Computed values

| Formula | Symmetry | Functional | me* [m₀] |
|---|---|---|---|
| C3H3KO3 | No. 14 | r2SCAN+rVV10 | 4.10 |
| MgCl2·H2O | No. 62 | r2SCAN+rVV10 | 0.40 |
| VOBr | Pmmn | r2SCAN+U+rVV10 | 4.40 |
| WAgCa2O6 | No. 14 | DFT-r2SCAN | 1.70 |
| TiPb2GeO6 | No. 99 | DFT-r2SCAN | 1.50 |
| Sr6N3Br2Cl | No. 164 | DFT-r2SCAN | 0.57 |
| Ba3Na4P4 | No. 71 | r2SCAN+rVV10 | 0.55 |
| C9H4ClErN2O8 | No. 2 | r2SCAN+rVV10 | 16.00 |